r²SCAN run on RbLaCr2O8 (P4/nnc, tetragonal) finished: m*_DOS (electrons) = 2.0 m_e, effective density of states in the conduction band at 300 K = 6.9e+19 cm⁻³, CB1–CB2 separation = 0.13 eV, effective hole mass = 3.2 m_e, density of states effective mass of holes = 5.2 m_e, effective density of states at the valence band edge at 300 K = 3e+20 cm⁻³
r2SCAN+rVV10 run on PbSe (I4/mmm) finished: m*_DOS (electrons) = 1.2 m_e, effective density of states in the conduction band at 300 K = 3.1e+19 cm⁻³, CB1–CB2 separation = 2.69 eV, effective hole mass = 0.25 m_e, density of states effective mass of holes = 0.74 m_e, effective density of states at the valence band edge at 300 K = 1.6e+19 cm⁻³ [measured: PbSe (halite, Fm-3m): hole mass = 0.34 m_e]
r²SCAN run on BaCu3InS4 (Ama2, orthorhombic) finished: m*_DOS (electrons) = 0.26 m_e, effective density of states in the conduction band at 300 K = 3.4e+18 cm⁻³, CB1–CB2 separation = 0.74 eV, effective hole mass = 1.1 m_e, density of states effective mass of holes = 2.2 m_e, effective density of states at the valence band edge at 300 K = 8.4e+19 cm⁻³
r2SCAN+U run on TlCeSn2Br8 (P2/m, monoclinic) finished: m*_DOS (electrons) = 9.3 m_e, effective density of states in the conduction band at 300 K = 7.1e+20 cm⁻³, energy offset of the next same-spin conduction band = 0.00 eV, absolute energy difference between the majority- and minority-spin conduction band edges = 0.48 eV, density of states effective mass of holes = 19 m_e, effective density of states at the valence band edge at 300 K = 2.1e+21 cm⁻³